DFT results

formula; space group; expt.; theory; result
ScOCl; Pmmn; formation enthalpy -957.3 kJ/mol (298 K); r2SCAN+rVV10; E_form -3.33 eV/atom
RbFeF₃; Cmmm; -; r2SCAN+U; V/N 14.5 Å³/atom